First-principles data

bixbyite indium sesquioxide, Mo substitutional on In (MoIn), charge +2, spin 1/2, on the In site with 6 O at a mean 2.19 Å, about C2 symmetry, nucleus: In with 6 O at 2.16 to 2.31 Å, 3.82 Å from the atom with the most spin, mean of 2 alike by HSE06 (remark: rough, as it's sensitive to the k-mesh; the isotropic part lacks core polarization) -> ¹¹⁵In HFC tensor principal value closest to zero 7.74 MHz, intermediate-magnitude principal value of the ¹¹⁵In hyperfine tensor 7.93 MHz, ¹¹⁵In HFC tensor principal value of greatest magnitude 9.78 MHz
rutile stannic oxide (space group P4₂/mnm, #136), In substitutional on Sn complexed with an In substitutional on Sn (InSn–InSn), charge -1, spin 1/2, about Cs symmetry, nucleus: In with 6 O at 2.06 to 2.21 Å, part of the defect, 2.21 Å from the atom with the most spin by HSE06 (remark: the isotropic part lacks core polarization) -> ¹¹⁵In HFC tensor principal value closest to zero -55.2 MHz, intermediate-magnitude principal value of the ¹¹⁵In hyperfine tensor -55.6 MHz, ¹¹⁵In HFC tensor principal value of greatest magnitude -59.7 MHz
zinc-blende InP (space group F-43m), Si on In's site next to a vacancy of In, charge -1, spin 1/2, about C1 symmetry, nucleus: In with 4 P at 2.54 to 2.57 Å, 2.55 Å from the atom with the most spin by HSE06 (remark: the isotropic part lacks core polarization) -> ¹¹⁵In HFC tensor principal value closest to zero -90.5 MHz, intermediate-magnitude principal value of the ¹¹⁵In hyperfine tensor -96.1 MHz, ¹¹⁵In HFC tensor principal value of greatest magnitude -102 MHz